| crystal | space group | system | method | remark | result |
|---|---|---|---|---|---|
| WOCl4 | P4 | - | an independent-particle absorption spectrum (r2SCAN+D4, shifted to HSE06's gap) | by direct transitions alone, 0.17 eV above the indirect gap | absorption onset (α = 1 μm⁻¹) 2.96 eV |
| Sb2O2BrCl | P-1 | - | an independent-particle absorption spectrum (r2SCAN, shifted to HSE06's gap) | - | absorption onset (α = 1 μm⁻¹) 3.50 eV; independent-particle electronic dielectric constant 4.24; Abbe number Vd 17.0; variation of the optical absorption onset with polarisation 0.87 eV; birefringence Δn at 350 nm 0.767; index of refraction n for 350 nm light 2.48 |
| BaCaSi | Pnma | gap: own, wavelength: 589, thickness: 500 | r2SCAN with independent particles and LAK's gap, where absorption reaches 1 per μm | - | absorption onset (α = 1 μm⁻¹) 0.63 eV |
| wolframite-type MgMoO4 | - | - | r2SCAN with independent particles and HSE06's gap, where absorption reaches 1 per μm | - | absorption onset (α = 1 μm⁻¹) 3.96 eV |
| MoO2Br2 | Cc | - | r2SCAN+rVV10 with independent particles and HSE06's gap, where absorption reaches 1 per μm | - | absorption onset (α = 1 μm⁻¹) 2.30 eV |
| Cs2Zn2AsP | P-6m2 | - | r2SCAN+rVV10 with independent particles and HSE06's gap, where absorption reaches 1 per μm | by direct transitions alone, 0.39 eV above the indirect gap | absorption onset (α = 1 μm⁻¹) 1.35 eV |
| TlLaSe4 | P4/n | gap: HSE06, wavelength: 589, thickness: 500 | r2SCAN with independent particles and HSE06's gap, where absorption reaches 1 per μm | by direct transitions alone, 0.73 eV above the indirect gap | absorption onset (α = 1 μm⁻¹) 2.20 eV |
| BaSbO3 | R-3 | - | r2SCAN with independent particles and G0W0's gap, where absorption reaches 1 per μm | by direct transitions alone, 1.21 eV above the indirect gap | absorption onset (α = 1 μm⁻¹) 3.01 eV |
| CsBr4Cl | P21/m | - | r2SCAN+rVV10 with independent particles and HSE06's gap, where absorption reaches 1 per μm | by direct transitions alone, 0.30 eV above the indirect gap | absorption onset (α = 1 μm⁻¹) 3.47 eV |
| CaB2O4(I) | - | - | r2SCAN+rVV10 with independent particles and HSE06's gap, where absorption reaches 1 per μm | by direct transitions alone, 0.25 eV above the indirect gap | absorption onset (α = 1 μm⁻¹) 7.48 eV |
| BaCaNb4O8 | P21/m | gap: HSE06, wavelength: 589, thickness: 500 | r2SCAN with independent particles and HSE06's gap, where absorption reaches 1 per μm | by direct transitions alone, 0.11 eV above the indirect gap | absorption onset (α = 1 μm⁻¹) 1.66 eV |
| CaInBrCl2 | Cmcm | - | r2SCAN+rVV10 with independent particles and HSE06's gap, where absorption reaches 1 per μm | by direct transitions alone, 0.09 eV above the indirect gap | absorption onset (α = 1 μm⁻¹) 4.07 eV |
| AsSI | P21/c | - | an independent-particle absorption spectrum (r2SCAN+D4, shifted to HSE06's gap) | by direct transitions alone, 0.15 eV above the indirect gap | absorption onset (α = 1 μm⁻¹) 2.80 eV |
| NbTeI | R3m | - | r2SCAN+rVV10 with independent particles and G0W0's gap, where absorption reaches 1 per μm | by direct transitions alone, 0.53 eV above the indirect gap | absorption onset (α = 1 μm⁻¹) 1.55 eV |
| HfZrO2Se2 | R3m | - | r2SCAN with independent particles and HSE06's gap, where absorption reaches 1 per μm | by direct transitions alone, 0.27 eV above the indirect gap | absorption onset (α = 1 μm⁻¹) 2.52 eV |
| K2NiP2 | Cmcm | - | r2SCAN with independent particles and r2SCAN's gap, where absorption reaches 1 per μm | by direct transitions alone, 0.33 eV above the indirect gap | absorption onset (α = 1 μm⁻¹) 1.06 eV |